Formula  System  Method  Remark  Result
α-cristobalite SiO2(101) slab bearing 4.9 single silanols (≡Si-OH) per square nanometer of surface  band of the O-H stretch of weakly hydrogen-bonded OH bonded to Si (the lower in wavenumber of 2 such; 2 modes per cell) at the reacting site after the step Zn-O-H* + HfCl4 → Zn-O-HfCl3* + HCl (earlier: ZnMe2 binds at O-H and loses Me as CH4, then H2O replaces the grafted group's Me with OH, releasing CH4), 1.6 nm² cell  rev-vdW-DF2  such values missed their lab check in r2SCAN+rVV10; the product may have lower forms  harmonic wavenumber (intensity-weighted mean) 3550 cm-1
amorphous Si3N4 with 4.3 NH2 and 4.3 NH per nm²  band of the rock of CH3 bonded to N (mixed with the antisymmetric deformation of CH3 bonded to N; the highest in wavenumber of 4 such; 2 modes per cell) at the reacting site after the step N-H* + Hf(NMe2)4 → N-Hf(NMe2)3* + HNMe2, 1.2 nm² cell  rev-vdW-DF2  such values missed their lab check in r2SCAN+rVV10; one small patch, and a learned potential made the glass; the product may have lower forms  harmonic wavenumber (intensity-weighted mean) 1234 cm-1
otherwise hydrogen-covered silicon (110) face  band of the umbrella of GeH3 bonded to Si (mixed with the umbrella of GeH3 bonded to Ge; one mode per cell) at the reacting site after the step Ge2H6(g) → GeH3* + GeH3* (at two bonded surface atoms (bare Si and bare Ge)), 1.3 nm² cell  PBEsol  the product may have lower forms  harmonic wavenumber 746 cm-1